HISS gives A15 Mo₃Sn (Pm3̄n) (ε_biax = -1% in the (001) plane) a min. optical phonon freq. at Γ (imag. as negative) of 110.9 cm⁻¹.

DFT (r2SCAN) predicts that Al₂BiSbTe₄ (P2/m) (external pressure of 3 GPa) has a min. optical phonon freq. at Γ (imag. as negative) of -28.97 cm⁻¹.

hybrid DFT (HSE06) gives Cs3TaS2Se2 (Fmm2) (+2% biaxial strain in the (001) plane) a min. optical phonon freq. at Γ (imag. as negative) of 30.73 cm⁻¹.

MACE-MPA-0+D3(BJ) (machine-learned potential) gives In2SnTeO8 (Cmmm) (at 4 GPa) a min. optical phonon freq. at Γ (imag. as negative) of 53.04 cm⁻¹.

hybrid DFT (HSE06) gives AgFeO2 (I-42d) a min. optical phonon freq. at Γ (imag. as negative) of 50.27 cm⁻¹.

DFT-PBEsol predicts that K2CaSn2S4 (C2/m) (+1.2% biaxial strain in the (100) plane) has a min. optical phonon freq. at Γ (imag. as negative) of 39.85 cm⁻¹.

DFT-PBEsol predicts that Nb₈Hf (I4/mmm) (using the Nb₈V cell parameters) has a min. optical phonon freq. at Γ (imag. as negative) of 95.36 cm⁻¹.

r2SCAN+D3(BJ) gives PbBrI (R3̄m) (external pressure of 3 GPa) a min. optical phonon freq. at Γ (imag. as negative) of 26.75 cm⁻¹.

DFT (r2SCAN) predicts that YNi₂Al₃ (P6/mmm) (using the YPd₂Al₃ cell parameters) has a min. optical phonon freq. at Γ (imag. as negative) of 109.3 cm⁻¹.

DFT (r2SCAN) gives Sc₃Sn (P6₃/mmc) (using the Ti₃Sn cell parameters) a min. optical phonon freq. at Γ (imag. as negative) of 70.22 cm⁻¹.

hybrid DFT (HSE06) gives elpasolite-type Cs₂NaAlF₆ a min. optical phonon freq. at Γ (imag. as negative) of 81.62 cm⁻¹.

DFT (r2SCAN) gives Pt2Mo-type VNi2 (Immm) (-2.4% biaxial strain in the (001) plane) a min. optical phonon freq. at Γ (imag. as negative) of 204.7 cm⁻¹.